PBEsol ΔSCF on r²SCAN+rVV10 geometries predicts that a surface Ga atom (bonded to 5 O; 1.4 Å below the adsorbate-free surface's top heavy atom) beside intact adsorbed Si2Cl6 on amorphous InGaZnO4 with 6.9 OH groups/nm² (adsorption density 0.86 nm⁻²) (remark: its lab check passed, but had no case like this; one small patch, and a learned potential made the glass; the surface is metastable, as it has a lower form; at best metastable, as a reacted form is lower; a bond of the surface opens) has a Ga 2p3/2 binding energy shift relative to the substrate peak of -0.17 eV.